First-principles data

gallia (Ga$_{2}$O$_{3}$), vacancy-mediated O self-diffusion, β-phase, +2 charge state by RPA+ on HSE06's orbitals (remark: not checked against measurements) -> migration energy for a next-nearest-neighbour jump of 2.65 Å 1.80 eV
ruthenium metal (Ru), diffusion of Ru-site Ga via Ru vacancies by r2SCAN -> migration barrier for 3D diffusion 2.14 eV, highest transition-state energy among solute hops 0.75 eV, activation energy for diffusion (E$_{a}$) 4.66 eV, vacancy formation energy 2.89 eV, E$_{b}$(sol–vac) (attraction positive) 0.37 eV
Sc2O3 (space group Ia-3), Ti migration by the interstitial mechanism, bixbyite, charge +4 by r2SCAN (remark: r2SCAN's barrier changed by -0.44 eV from the smaller supercell to the larger, so it may not be converged in the cell's size; In r2SCAN a form with the displaced host atom further from the guest, or the host further rearranged, lies up to 0.1 eV below the lowest compact form) -> migration barrier for 3D diffusion 1.69 eV
BN, Co migration by the interstitial mechanism, zinc-blende, charge +1, unpaired electrons: 2 by RPA+ on HSE06's orbitals (remark: this method missed its lab check) -> activation energy for 3D migration 1.43 eV
aluminum nitride (AlN), diffusion of Al-site Ga via Al vacancies, -3 charge state by r2SCAN (remark: this method missed its lab check) -> diffusion barrier in the (0 0 1) plane 2.22 eV
gallium(III) arsenide (GaAs), B diffusing interstitially, -1 charge state by RPA+ on HSE06's orbitals -> activation energy for 3D migration 0.86 eV
MgO, N migration by the vacancy mechanism, rock-salt, on O's site, paired with a vacancy of O, charge -1 by RPA+ on r²SCAN's orbitals (remark: this method missed its lab check) -> activation energy for 3D migration 5.36 eV
scheelite zirconium germanate, Zr diffusing interstitially, ion charge: 4, path: the easiest by r²SCAN on a learned potential's paths -> diffusion energy barrier 3.22 eV
SiC, Pt migration by the interstitial mechanism, 3C, charge +2 by r2SCAN (remark: this method missed its lab check) -> activation energy for 3D migration 2.33 eV
Al2O3, Mo migration by the interstitial mechanism, corundum, charge +2, unpaired electrons: 2 by HSE06 (remark: 1 of the search's elastic bands or relaxations gave no result, which could hide a lower path; this method missed its lab check) -> energy barrier to migration along [0 0 1] 3.43 eV
gallium antimonide (GaSb), N diffusing interstitially, neutral, unpaired electrons: 1 by RPA+ on HSE06's orbitals (remark: The search reached its limit of time before it had tried every likely hop, so a lower path is likelier than usual; The final single points moved r2SCAN's barrier by +0.23 eV, so it depends on the k-points, or on which electronic state a run finds; The program warned of lost_moment) -> activation energy for 3D migration 0.70 eV
lithium tantalate (LiTaO$_{3}$) (space group R3c), As diffusing interstitially, rhombohedral, +3 charge state by HSE06 -> migration barrier for 3D diffusion 3.02 eV
Si2N2O, Cu migration by the interstitial mechanism, orthorhombic, charge +1 by RPA+ on HSE06's orbitals (remark: this method missed its lab check) -> energy barrier to migration along [0 0 1] 0.31 eV
gallium(III) phosphide (GaP), C diffusing interstitially, neutral by CCSD(T) embedded in RPA+ (remark: The region's orbitals weren't clearly set apart from the rest in both structures, so the two regions may not be alike) -> activation energy for 3D migration 0.77 eV
chalcopyrite copper aluminium diselenide, Cu diffusing interstitially, ion charge: 1, path: the easiest by r²SCAN on a learned potential's paths -> diffusion energy barrier 0.11 eV
dizirconium silicide (Zr$_{2}$Si) (space group I4/mcm), vacancy-mediated Zr self-diffusion, path: the easiest by r²SCAN on a learned potential's paths -> diffusion energy barrier 1.73 eV
yttrium(III) oxide (Y$_{2}$O$_{3}$), diffusion of O-site Cl via O vacancies, bixbyite, +1 charge state by RPA+ on r²SCAN's orbitals (remark: At the highest saddle the closed shell isn't the lowest electronic state; If the spin changes on the way, to 2 unpaired electrons, the barrier in r2SCAN could be as low as 2.29 eV; r2SCAN's gap at that k-point is only 0.42 eV in one structure, and the RPA is unsure at small gaps; this method missed its lab check) -> activation energy for 3D migration 2.44 eV
NiSi (space group Pnma), C migration by the interstitial mechanism, orthorhombic by r2SCAN -> migration energy (E$_{m}$) parallel to [1 0 0] 1.01 eV, 3D migration energy E$_{m}$ (upper bound) 1.17 eV
zinc(II) oxide (ZnO), vacancy-mediated Zn self-diffusion, -2 charge state by RPA+ on HSE06's orbitals (remark: not checked against measurements) -> migration barrier for a nearest-neighbor hop of 3.21 Å 1.09 eV
ZnBeSe$_{2}$ (zinc beryllium selenide) (space group I$\bar{4}$2d), vacancy-mediated Zn self-diffusion, ion charge: 2, path: the easiest by HSE06 on a learned potential's paths -> diffusion energy barrier 0.94 eV
titanium aluminum carbide 312 (Ti$_{3}$AlC$_{2}$) (space group P6$_{3}$/mmc), vacancy-mediated Al self-diffusion, path: the easiest by r²SCAN on a learned potential's paths -> diffusion energy barrier 0.93 eV
ZrO2, Ru migration by the interstitial mechanism, monoclinic, charge +4, unpaired electrons: 2 by r2SCAN (remark: this method missed its lab check) -> energy barrier to migration along [1 0 1] 2.93 eV
indium sesquioxide (In$_{2}$O$_{3}$), Ge diffusing interstitially, bixbyite, +2 charge state by RPA+ on r²SCAN's orbitals (remark: this method missed its lab check) -> activation energy for 3D migration 0.87 eV
germanium oxide (GeO$_{2}$) (space group P4$_{2}$/mnm), diffusion of O-site Cl via O vacancies, rutile, +1 charge state by r2SCAN -> migration barrier for 3D diffusion 4.49 eV, highest transition-state energy among solute hops 3.13 eV